We ran PBE+D3(BJ) on InTe3V (No. 156) ((0001) in-plane biaxial strain of -1%) and found that its lattice strain perpendicular to the (0001) planes is 0.644 %.
As measured, SrSe (Fm-3m) has a smallest direct gap of 4.47 eV (NaCl type, single crystal, 2 K, direct gap at X point). When rock-salt strontium selenide is calculated with GW (G0W0 from PBE), the calculated direct band gap is 4.140 eV.